DFT results

1. interface of CdS with ZnSTe (68.75% Te), (001) orientation, at the in-plane lattice constant of InP: HSE06 with spin–orbit coupling electron barrier from the first layer into the second 0.889 eV, hole barrier from the first layer into the second -1.23 eV, computed first layer's gap 2.09 eV, computed second layer's gap 1.75 eV